Calculated properties

When the (010) surface of BaV2O6 [C2/m] (5.6 Å film) is calculated with DFT-r2SCAN, the VBM depth below vacuum is 7.3 eV.
We ran DD-r2SCANH on a N dopant on a S site (N_S) in Cu2Rb2STe [#38] (1-in-6 replacement) and found that its computed width of the largest electronic gap close to EF is 2.907 eV, its computed energy gap between occupied and unoccupied states is 2.907 eV, its net spin magnetization integrated over the cell is 1 μB and its maximum atom-resolved spin moment is 0.535 μB.
When AgRuSrP [#129] is calculated with DFT-r2SCAN, the a-axis lattice constant is 3.998 Å, the c-axis lattice parameter is 10.91 Å, the mass density is 6.238 g/cm^3, the average distance from each atom to its closest neighbor is 2.673 Å and the closest atom–atom distance is 2.318 Å.
When a (110)-oriented SnNiMn surface [#216] (8.2 Å thick) is calculated with DFT-PBEsol, the work function φ is 4.4 eV.
When Zn2CdMgTe4 [#156] is calculated with DFT-PBEsol, the volume per atom is 31 Å3/atom.
We ran r2SCAN+D3(BJ) on a Pb dopant on a Ga site (Pb_Ga) (next to 1 In and 3 Se) in GaInSe2 [#187] (1-in-12 replacement) and found that its a-axis lattice constant is 3.916 Å, its c-axis lattice parameter is 33.00 Å, its avg. dopant–NN distance (4 neighbors) is 2.862 Å and its relative change in mean atomic volume is 1.674 %.
We ran r2SCAN+rVV10 on a neutral vacant Ti site (Va_Ti) in AlPtCoTi [#160] (32-atom simulation cell, with respect to the elemental phases) and found that its formation energy is 4.0 eV.
When a (001) film of TiSc4Sb5 (parent-cubic {100} orientation, thickness of about 14 Å, with replacement of the outermost scandium by lanthanum) is calculated with DFT-HSE06, the work function φ is 4.5 eV.
When molybdenum mononitride (MoN) [#194] is calculated with DFT (LDA), the DOS within ~0.4 eV of EF is 0.396 states/eV per atom.
We ran DFT-PBEsol on Mo2BiYN6 [#15] and found that its hole effective mass mh* harmonically averaged over directions is 0.864 m0, its median optical excitation energy is 4.258 eV and its ΔH_mix relative to YMoN3 (C2/c) and BiMoN3 (C2/c) is -7.881 meV atom⁻¹.
When a Nb dopant on a Si site (Nb_Si) in high-pressure clinoenstatite (magnesium metasilicate) (1-in-8 replacement) is calculated with HSE12, the computed width of the largest electronic gap close to EF is 3.509 eV, the computed energy gap between occupied and unoccupied states is 3.344 eV, the net spin magnetization integrated over the cell is 1 μB and the maximum atom-resolved spin moment is 0.466 μB. Measurements on undoped MgSiO3 (enstatite, Pbca) find a band gap of 8.8 eV (300 K, normal-incidence specular reflectance).
When zircon-type holmium vanadate is calculated with PBEsol+U+SOC, the maximum atom-resolved spin moment is 3.827 μB and the max. abs. orbital moment on a single atom is 3.349 μB.